Computed values

HSE06 gives Ca3CuN2O [P4/mmm] a V/N of 15.0 Å3/atom.